First-principles data

A surface Si atom (bonded to 3 Si, and to Hf of the adsorbate; 0.3 Å below the adsorbate-free surface's top heavy atom) beside the adsorbed product of the step Hf(NEtMe)4 → Hf(NEtMe)3* + NEtMe* on Si(100)-p(2×2) (clean, buckled dimers) (coverage 0.85 per nm²) was studied in r2SCAN on r2SCAN+rVV10 geometries (remark: the product may have lower forms), where its Bader charge of Si (ground state) equals -0.28 e and its Bader charge of Si (with the core hole, counting its charge) equals -1.40 e. Within r2SCAN on r2SCAN+rVV10 geometries, a surface Si atom (bonded to 4 O, and to C of the adsorbate; 1.4 Å below the adsorbate-free surface's top heavy atom) beside intact adsorbed 1,3-dimethylimidazol-2-ylidene on amorphous SiO2 with 4.1 OH per nm² (coverage 0.69 per nm²) (remark: one small patch, and a learned potential made the glass; the surface is metastable, as it has a lower form; at best metastable, as a reacted form is lower) is found to have a Bader charge of Si (ground state) of 3.20 e and a Bader charge of Si (with the core hole, counting its charge) of 3.21 e.